cubic cobalt palladium sulfide CoPd2S4 in Fd-3m by r2SCAN → ΔEf -0.35 eV/atom
Gd2Be2O5 in C2/c by PBE → ΔEf -3.06 eV/atom
LiMnSiO4 in Cmcm by r2SCAN+U → ΔEf -2.56 eV/atom
tetragonal barium silver tin sulfide BaAg2SnS4 in I-42m by HSE06 → ΔEf -0.89 eV/atom
tetragonal sodium lithium gallium telluride NaLiGa2Te4 in I-4 by r2SCAN+rVV10 → ΔEf -0.68 eV/atom
cubic zirconium iron phosphide ZrFe4P12 in Im-3 by r2SCAN → ΔEf -0.46 eV/atom
K2BeSiS4 in C2 by r2SCAN → ΔEf -1.27 eV/atom
Co2CrGe Heusler alloy by PBE → ΔEf -0.11 eV/atom